Simulation summary

| Formula | Symmetry | System | Theory | Remark | Substitutional energy [eV] |
|---|---|---|---|---|---|
| BaIr₂Ga₉ | P6/mmm | platinum replacing iridium (Pt_Ir), substituted fraction x = 1/4 | SG4 | doubtful: it includes the strain energy of another functional's geometry | 0.22 |
| enargite-type copper selenophosphate | - | tellurium replacing phosphorus (Te_P), substituted fraction x = 1/4 | PET-OMat-S+D3(BJ) (machine-learned potential) | - | 1.04 |